DFT results

Calculations on the unimolecular decomposition SeI3⁻ → I + SeI2⁻ in vacuum with ωB97M-V//ωB97X-D3(BJ) (remark: not checked against measurements) yield a 0 K dissociation energy of 1.54 eV.
With rev-vdW-DF2//r2SCAN+rVV10, we obtain for the reaction O-H* + RuO4 → O-RuO3(OH)* at a full inhibitor layer of butylphosphonic acid (bound by BuPO3H2 + OH* → PC4H10O3* + H2O; 3.4 per nm²) on a-SiO2 slab with 4.1 surface OH per nm² (in-plane cell area 1.45 nm²) (remark: not checked against measurements; one patch of a glass that a learned potential made; the slab has a lower form) a transition-state energy referenced to the reactants at infinite separation of 1.64 eV, a surface reaction barrier starting from the adsorbed state of 2.18 eV, a change in transition-state energy due to the inhibitor (inhibited − uninhibited, most favorable site on each) of 0.93 eV and a ΔEr for forming the adsorbed products from the non-interacting reactants of 1.66 eV.
With r2SCAN+rVV10, we obtain for wurtzite-type Ga0.75Sc0.25N with boron substituted on 4.17% of the cation sites (zero external stress, random alloy modelled by one Ga34Sc12B2N48 SQS) an ECN of N of 3.7 and a mean bond length of nitrogen atoms of 1.946 Å.
With r²SCAN, we obtain for single hydrogen atom at an oxygen vacancy site in amorphous In-Ga-Zn oxide, cation ratio In:Ga:Zn = 5:1:6 (defect charge +1, H bridging two In at 1.85 and 2.13 Å, H to nearest O 2.71 Å) (remark: a learned potential made the glass; this method's wavenumbers just missed their lab check) a maximum harmonic vibrational wavenumber of H of 1479 cm-1 and a Bader charge of H of -0.49 e.